First-principles data

DFT (PBEsol) predicts that a neutral O vacancy (V(O)) (site 1 of 7) in Na2Ti6O13 (sodium hexatitanate) in C2/m (periodic cell with 42 atoms) has a net spin magnetisation per cell of 2 Bohr magnetons and a largest on-site spin moment of 0.300 Bohr magnetons.

DFT (PBEsol) predicts that a neutral In vacancy (site 1 of 2) in In3Ga2N5 in Imm2 (30-atom cell) has a net spin magnetisation per cell of 3 Bohr magnetons and a largest on-site spin moment of 0.586 Bohr magnetons.

r2SCAN meta-GGA predicts that P substituting for Se in MgCdSe2 in P-4m2 (1 in 16) has a net spin magnetisation per cell of 1 Bohr magnetons and a largest on-site spin moment of 0.295 Bohr magnetons.

DFT (PBEsol) predicts that a Hf atom occupying a Ta lattice site (Hf(Ta)) in KTaO3 (potassium tantalate) in C2/m (site fraction 1/6) has a net spin magnetisation per cell of 1 Bohr magnetons and a largest on-site spin moment of 0.427 Bohr magnetons.

r2SCAN meta-GGA predicts that a neutral Cu vacancy (V(Cu)) in ordered Cs0.5Li0.5CuBr2 in I222 (periodic cell with 32 atoms) (remark: doubtful: the moment doesn't fit the electron count, so bands are partly filled on this k-mesh) has a net spin magnetisation per cell of 0.619 Bohr magnetons and a largest on-site spin moment of 0.419 Bohr magnetons.

DFT (PBEsol) predicts that a Cu atom occupying a Ni lattice site (Cu(Ni)) in BaNiO3 (barium nickelate) in P63mc (site fraction 1/6) has a net spin magnetisation per cell of 1 Bohr magnetons and a largest on-site spin moment of 0.401 Bohr magnetons.

optB86b-vdW gives a Nb atom occupying a Zr lattice site (Nb(Zr)) in cubic magnesium hexafluorozirconate (site fraction 1/4) a net spin magnetisation per cell of 1 Bohr magnetons and a largest on-site spin moment of 0.865 Bohr magnetons.

r2SCAN meta-GGA predicts that Ag substituting for Mg in MgSO4 in Pmn21 (1 in 4) has a net spin magnetisation per cell of 1 Bohr magnetons and a largest on-site spin moment of 0.506 Bohr magnetons.

r²SCAN+D3(BJ) gives Cu substituting for Zn (site 1 of 3) in Mg2Zn5O7 in Imm2 (1 in 10) a net spin magnetisation per cell of 1 Bohr magnetons and a largest on-site spin moment of 0.657 Bohr magnetons.

rMS-RPBEl gives a neutral In vacancy (V(In)) (site 2 of 2) in GaIn3Sc2N6 in C2/m (periodic cell with 36 atoms) a net spin magnetisation per cell of 3 Bohr magnetons and a largest on-site spin moment of 0.251 Bohr magnetons.

r2SCAN meta-GGA predicts that a neutral Fr vacancy (V(Fr)) in CuFrCl3 in C2/c (periodic cell with 30 atoms) has a net spin magnetisation per cell of 7 Bohr magnetons and a largest on-site spin moment of 0.680 Bohr magnetons.

DFT (PBEsol) predicts that a W atom occupying a Mo lattice site (W(Mo)) (next to 3 Co, 6 Mo and 3 Ru) in CoRu5Mo in P3m1 (16.7% W-doped) (remark: doubtful) has a net spin magnetisation per cell of 2.423 Bohr magnetons.